Computed values

We ran PBEsol+DMFT on SnCo4Fe3 in P4/mmm, tetragonal (in the unit cell of Fe3Co4Ge) and found that its largest lasting moment of a d shell in the paramagnet is 2.361 μB and its largest instantaneous moment of a d shell is 2.612 μB.